At the r2SCAN+rVV10 level, the reaction Si-H* + Zr(MeCp)2Me(OMe) → Si-Zr(MeCp)2(OMe)* + CH4 (ligand exchange on a hydrogen-ended surface) on H/Si(100)-(2×1) with one H at each end of every dimer (A_cell = 1.18 nm²) (remark: crowded by its periodic images) shows a change in the cell's outward dipole (at the transition state, from the surface before the step) of 0.72 e Å, a Hirshfeld charge of the reacting Si atom (at the transition state) of 0.00 e, a Hirshfeld charge of the reacting H atom (at the transition state) of -0.05 e, a Hirshfeld charge of the reacting Zr atom (at the transition state) of 0.89 e and a Hirshfeld charge of the reacting C atom (at the transition state) of -0.22 e.

At the r2SCAN+rVV10 level, the reaction O-H* + WCl6 → O-WCl5* + HCl (first ligand exchange) on α-cristobalite SiO2(101) surface with 4.9 single silanol groups/nm² (A_cell = 1.63 nm²) shows a change in the cell's outward dipole (after the step, with any gaseous product gone, from the surface before the step) of -0.06 e Å.